First-principles data

r2SCAN gives TiTa3C4 (Pm-3m) a G-modulus of 235 GPa and a Young's modulus of elasticity of 568 GPa.
r2SCAN gives the (10-12) surface of Ni2Ga2Ge (P63/mmc) (no spin) a work function of 4.36 eV.
r2SCAN predicts that PaPdGa5 (P4/mmm) has a G-modulus of 67 GPa and a Young's modulus of elasticity of 166 GPa.
r²SCAN+rVV10 predicts that BiAlTe$_2$ (P$\bar{3}$m1) has an atomic volume of 32.6 Å3/atom.
r2SCAN predicts that a (105)-oriented Pt$_3$Sb surface (I4/mmm) has a γ$_{surf}$ of 1.02 J/m².
r2SCAN gives La$_2$Co$_2$Si$_2$I (P$\bar{4}$m2) a magnetic moment per atom of 0.00 Bohr magnetons per atom.
r2SCAN gives Bi$_3$GeVMoO$_{12}$ (Cc) a magnetic moment per atom of 0.00 Bohr magnetons per atom.
r2SCAN gives a (20$\bar{2}$1)-oriented CoRh$_3$ surface (P6$_3$/mmc) a work function of 4.90 eV.
r2SCAN predicts that Ta4SnB4 (Immm) has a computed band gap E$_g$ of 0.00 eV.
r2SCAN predicts that TiSn2 (Fddd) has a formation energy of -0.21 eV/atom.
HSE06 predicts that LiAg2CeF6 (No. 225) has a formation energy of -2.59 eV/atom.
r2SCAN predicts that Ac$_8$Pd$_9$Se$_{12}$ (I$\bar{4}$2d) has an atomic volume of 24.3 Å3/atom.
r²SCAN+rVV10 predicts that CsRh$_4$Zn$_2$As$_2$ (P4/mmm) has a computed band gap E$_g$ of 0.00 eV.
r2SCAN gives Mo$_2$Rh (P2$_1$/m) a G-modulus of 99 GPa and a Young's modulus of elasticity of 266 GPa.
HSE06 gives ordered CdI$_{1.5}$Br$_{0.5}$ (Cmc2$_1$) a computed minimum direct energy gap of 3.90 eV, a computed band gap with SOC of 3.60 eV, a theoretical density of 3.79 g/cm³ and an energy above the convex hull of competing phases of 10 meV/atom.
G0W0@r²SCAN gives TiWO$_5$ (C2/m) a quasi-particle gap from single-shot GW of 3.26 eV.
r²SCAN+rVV10 predicts that Sr$_9$In$_2$As$_6$Te$_3$ (Aem2) has a formation energy of -1.42 eV/atom.
r²SCAN+D4 gives V$_2$(OH)$_2$C (C2/m) a magnetic moment per atom of 0.00 Bohr magnetons per atom.
r²SCAN+rVV10 predicts that Sr$_3$Mg$_2$RuO$_3$ (P4/nmm) has an E$_{surf}$ for the lowest-energy termination of the most easily formed face of 0.73 J/m².
r2SCAN gives MoPoO5 (P-1) a theoretical density of 6.67 g/cm³ and an atomization energy per atom of 4.79 eV/atom.
r²SCAN+U gives a (20$\bar{1}$)-oriented B-type neodymium oxide surface (C2/m) a γ$_{surf}$ of 0.84 J/m².
r2SCAN gives Hf$_4$Os$_5$Si (P4/mmm) an atomic volume of 16.2 Å3/atom.
r2SCAN predicts that Si31C (I-43m) has a computed band gap E$_g$ of 0.71 eV.
G0W0 with spin-orbit coupling gives ordered MgSe$_{0.75}$S$_{0.25}$ (Pm$\bar{3}$m) a computed band gap E$_g$ of 3.64 eV.